Calculated properties

r2SCAN+rVV10 gives S3SeVZr [P3m1] a cell volume per atom of 21.1 Å3/atom.